Simulation summary

When YPd4Sb2 [P42/mnm] is calculated with SevenNet-0 (machine-learned potential), the cell volume per atom is 19.5 Å^3/atom.
When the (11-20) surface plane of PdSnZr [P63/mmc, #194] (film 9.3 angstroms in thickness) is calculated with DFT-PBEsol, the DOS near E_F (about ±0.2 eV) is 0.710 states/eV per atom.
We ran WC on the (110) surface of RuCuGa2 [P4/mmm] (6.6 Å film) and found that its DOS near E_F (about ±0.2 eV) is 0.426 states/eV per atom.
We ran DFT-PBEsol on a neutral W-on-Nb antisite (site 2 of 2) in Zr2Nb2WC5 [Cm] (30-atom cell) and found that its DOS near E_F (about ±0.4 eV) is 0.316 states/eV per atom.